Computed values

formula	case	functional	remark	result
S vacancy with added Cl near the interface of amorphous Al₂O₃ on monolayer MoS₂	located in the single layer of MoS₂, 1.5 Å off interface #1	HISS	one site in one model; not checked against measurements	E_pass with Cl₂ molecules, EF at midgap of monolayer MoS₂, negative means exothermic -2.39 eV; passivation reaction energy (negative if exothermic) from HCl, releasing 1/2 H2 (Fermi level at mid-gap of monolayer MoS2) -1.37 eV
Cl-decorated Ge dangling-bond defect (two Ge-Ge back bonds, one Ge-O back bond) close to the Ge(001)-Al₂O₃ interface	bottom interface Ge(001)/Al₂O₃, no. 2, 0.2 Å on the Ge side	HSE06	one site in one model; the site was built around H, so may be tight; a lower structure may be missing; not checked against measurements	passivation reaction energy referenced to molecular Cl₂ (EF at Ge mid-gap, negative = exothermic) -0.37 eV; passivation energy with HCl, releasing 1/2 H₂ (negative if exothermic, Fermi level at Ge midgap) 0.61 eV
missing O atom with Cl added, near the boundary of amorphous HfO₂ on amorphous SiO₂	a-HfO₂ side of interface 1, d = 1.2 Å	HSE06	one site in one model; a nearby site is lower; a lower state of another sort isn't counted; a lower structure may be missing; includes a wider rearrangement of the stack; not checked against measurements	DFT reaction energy of passivation against Cl₂ molecules, EF at mid-gap in amorphous HfO₂ (negative values exothermic) -2.41 eV; DFT reaction energy of HCl passivation with 1/2 H₂ by-product, EF at mid-gap in amorphous HfO₂ (negative values exothermic) -1.43 eV
near-interface O vacancy with incorporated Cl in the HfO₂/Si(001) stack	d = 0.3 Å from interface 1 (upper Si(001)/a-HfO₂ interface) into amorphous HfO₂	HISS	one site in one model; the defect moves or rebonds away from this site; a nearby site is lower; includes a wider rearrangement of the stack; not checked against measurements	passivation reaction energy referenced to molecular Cl₂ (EF at Si mid-gap, negative = exothermic) -2.69 eV; passivation energy with HCl, releasing 1/2 H₂ (negative if exothermic, Fermi level at Si midgap) -1.67 eV
ordinary Si–Si bond with additional Cl in the vicinity of the interface of SiO₂ with (001) silicon (model 3)	z = 1.6 Å into Si, with z = 0 at interface 1	r2SCAN	one site in one model; the passivant doesn't stay bonded at the defect; the defect moves or rebonds away from this site; its depth differs with its charge; not checked against measurements	passivation reaction energy referenced to molecular Cl₂ (EF at Si mid-gap, negative = exothermic) -0.40 eV; passivation energy with HCl, releasing 1/2 H₂ (negative if exothermic, Fermi level at Si midgap) 0.56 eV
a Ge dangling bond (backed by three O) with added Cl near the interface of nitrided GeO2 on Ge(001)	5.1 Å into the amorphous GeO2 from interface 1	r2SCAN	one site in one model; the defect moves or rebonds away from this site; the site was built around H, so may be tight; a lower structure may be missing; not checked against measurements	passivation reaction energy referenced to molecular Cl₂ (EF at Ge mid-gap, negative = exothermic) -2.51 eV; passivation energy with HCl, releasing 1/2 H₂ (negative if exothermic, Fermi level at Ge midgap) -1.54 eV
Cl-containing N vacancy near the interface of a SiO₂ layer on Si₃N₄	a-SiO₂ side of interface 1, d = 1.1 Å	r2SCAN	one site in one model; the defect moves or rebonds away from this site; its rebonding leaves an atom further out short of a bond; not checked against measurements	DFT reaction energy of passivation against Cl₂ molecules, EF at mid-gap in amorphous Si₃N₄ (negative values exothermic) 0.26 eV; DFT reaction energy of HCl passivation with 1/2 H₂ by-product, EF at mid-gap in amorphous Si₃N₄ (negative values exothermic) 1.23 eV